DFT results

## amorphous Al2O3 on amorphous InGa3Zn2O8, O atom (bonded to 3 Al at 1.78 to 1.81 Å; 2.6 Å from the defect's centre; 5.3 Å into the amorphous Al2O3 from the other interface) at an O vacancy with added N (charge -1; 5.4 Å into the amorphous Al2O3 from the interface) in a stack
HSE06 ΔSCF results
remark: atoms' shifts narrowly missed their lab check; one small model of the interface; includes a wider rearrangement of the stack
O 1s chemical shift relative to the same atom in the absence of the defect: -0.36 eV

## hydrogen-terminated diamond(100) (2×1), a single H on every dimer atom, after 3.0 HF per nm² have adsorbed, removal of one surface atom as CH2(g), 1.01 nm² cell
HSE06//r²SCAN+rVV10 results
remark: not checked against measurements; a rebuilt layer, which a real surface needn't reach; an upper bound
removal energy of the most easily removed site found, with surface species providing any ligands: 6.17 eV